Computed values

compound	space group	case	functional	remark	substitution energy [eV]
La2Sc2Bi2P	I4/mmm	Sb substituting for Bi, 1 in 10	DFT-PBEsol	-	-0.35
Zr$_{3}$MgN	Pm-3m	Hf substituting for Zr (HfZr), on 1 of 24 sublattice sites	DFT-PBEsol	-	0.15
Al$_{2}$Zn$_{2}$MgCa	P-3m1	Ag substituting for Zn (AgZn), on 1 of 12 sublattice sites	PET-OMAD-S (machine-learned potential)	-	-0.19
Nb$_{3}$CN$_{2}$	P2$_{1}$	As substituting for N (AsN) (site 1 of 2), on 1 of 8 sublattice sites	DFT (LDA)	doubtful: it includes the strain energy of another functional's geometry	5.05